DFT results

Boltzmann equation in r2SCAN+U predicts that MnMgF₄ (space group No. 65) (temperature: 300) (remark: without scattering by spins) has an average κ_lat (r2SCAN+U, 300 K) of 10.1 W/(m·K), a r2SCAN+U BTE phonon thermal conductivity κph in the direction of poorest heat conduction at room temperature of 7.62 W/(m·K) and a κL,max/κL,min at room temperature from the r²SCAN+U phonon BTE of 1.74. r2SCAN predicts that the (0001) surface of ScNb4MoB12 (space group P6/mmm) has a γ_surf of 2.3 J/m².